Simulation summary

DFT (LDA) run on hexagonal close-packed lutetium finished: lowest optical phonon at the zone centre (negative if imaginary) = 72.23 cm⁻¹
DFT-PBE run on TiWN (space group P4/nmm) finished: calculated band gap = 0.0 eV